Simulation summary

## P7Pb in P21/c
HSE06 with spin–orbit coupling results
intrinsic electron or hole concentration at 600 K: 7.7e+14 cm^-3
intrinsic electron or hole concentration at 900 K: 8.1e+16 cm^-3